Calculated properties

Q: What does r2SCAN give for Ga$_4$O$_{12}$ScY$_3$ (#206)?
A: The density is 5.48 g/cm³ and the cohesive energy is 6.13 eV/atom.

Q: What does r2SCAN give for HfRh (Pmma)?
A: The density is 13.56 g/cm³, the cohesive energy is 6.78 eV/atom and the states at Fermi level is 0.754 per eV per atom.

Task: estimate the r²SCAN+rVV10 result for Rh$_2$Se$_3$ (#148).
Answer: density 7.58 g/cm³, energy above competing phases 59 meV/atom, cohesive energy 4.41 eV/atom and states at Fermi level 0.25 per eV per atom

Task: estimate the r2SCAN result for NZnZr$_2$ (#194).
Answer: density 6.67 g/cm³, energy above competing phases 113 meV/atom, cohesive energy 5.47 eV/atom and states at Fermi level 0.38 per eV per atom

Q: What does r²SCAN+rVV10 give for AcO$_4$V (#62)?
A: The density is 6.72 g/cm³, the energy above competing phases is -246 meV/atom and the cohesive energy is 6.68 eV/atom.

Task: estimate the r2SCAN result for Ir6Pt2B8I (C2/m).
Answer: density 11.02 g/cm³, energy above competing phases 54 meV/atom, cohesive energy 6.36 eV/atom and states at Fermi level 0.18 per eV per atom

Q: What does r²SCAN+rVV10 give for Ba3Zr2S7 (C2/m)?
A: The density is 4.27 g/cm³, the energy above competing phases is 8 meV/atom and the cohesive energy is 5.55 eV/atom.

Q: What does r2SCAN give for B$_2$Eu$_2$O$_5$ (#2)?
A: The density is 5.42 g/cm³, the energy above competing phases is 29 meV/atom and the cohesive energy is 6.40 eV/atom.